DFT results

compound, system, theory, remark, result
Si27C18O45H54 model of organosilicate glass (SiCOH) with a methyl-to-silicon ratio of 2:3, "reaction Si-O + CH3OH → Si-OCH3 + H-O of one molecule with one Si-O bond, at one 1.63 Å bond picked for a low transition state, with the attacked Si bonded to 4 O, and the leaving O to 2 Si at an angle of 134° to the bond", transition-state theory on r²SCAN+rVV10, not checked against measurements; the glass is a bond-switching model; no tunnelling or back reaction, "log10 of the prefactor in s⁻¹ (including the zero-point term, 900 °C) 12.0"
hydrogenated a-SiCN containing 39 atom % H (Si36N22C28H54 supercell), "reaction Si-H + H2S → Si-SH + H2 of one molecule with one Si-H bond, at one 1.5 Å bond picked for a low transition state, with the attacked Si bonded to 2 H, 1 N and 1 C, and the leaving H to 1 Si", transition-state theory on r²SCAN+rVV10, not checked against measurements; the glass is a bond-switching model; no tunnelling or back reaction, "log10 of the prefactor in s⁻¹ (including the zero-point term, 25 °C) 12.3; log10 of the rate constant in s⁻¹ (once the molecule is beside the bond, 400 °C) -1.6; log10 of the rate per bond in s⁻¹ (in equilibrium with the gas at 1 bar, 400 °C) -4.8; log10 of the prefactor in s⁻¹ (including the zero-point term, 400 °C) 11.7; log10 of the rate constant in s⁻¹ (once the molecule is beside the bond, 900 °C) 3.8; log10 of the rate per bond in s⁻¹ (in equilibrium with the gas at 1 bar, 900 °C) -0.2"